First-principles data

| formula | space group | case | functional | remark | result | experimental value |
|---|---|---|---|---|---|---|
| rock-salt YS | Fm-3m | - | mBEEF | doubtful: it includes the strain energy of another functional's geometry | formation energy per atom -2.16 eV per atom | - |
| tantalum molybdenum nitride (Ta₂MoN₃) | P6̄m2, no. 187 | (112̄0) surface plane, film 5.8 angstroms in thickness | HISS | - | near-Fermi-level density of states (DOS, window half-width ≈ 0.2 eV) 0.338 states/eV per atom | - |
| GeRhTe3 | - | neutral Rh vacancy in a sheet, 30-atom cell | DFT-r2SCAN | doubtful: a missing or small moment may come from starting with too little spin, or none | WF 5.13 eV | - |
| cesium gold tin sulfide (Cs₂Au₂SnS₄) | C2/c, no. 15 | gallium-on-tin substitution, 1 of 4 replaced | DFT-r2SCAN | - | net spin magnetic moment per cell 1 Bohr magnetons; largest single-site spin moment (m_max) 0.300 Bohr magnetons | - |
| Ti5V3C4 | Cm | neutral V vacancy (site 2 of 3), 36-atom cell, from the pure elements | DFT-HSE06 | doubtful: it includes the strain energy of another functional's geometry | formation energy 4.61 eV | - |
| manganese vanadium oxide (Mn₂V₃O₈) | C2/m, no. 12 | - | DFT-r2SCAN | doubtful: the average over energy may be far from the value at the Fermi level itself, and can even change the other way | near-Fermi-level density of states (DOS, window half-width ≈ 0.4 eV) 0.295 states/eV per atom | - |
| SiO2 | Ibam | - | HSEsol | - | computed largest energy gap near the Fermi level 7.439 eV; computed E_LUMO − E_HOMO 7.439 eV | SiO2 (phase not stated): band gap = 9.0 eV (indirect) |
| Fe₂OSe₂Sr | Pmmn, no. 59 | calcium-on-strontium substitution, 1 of 4 replaced | r²SCAN+rVV10 | not the ground state; doubtful: it includes the strain energy of another functional's geometry | substitution energy E_sub 0.24 eV | - |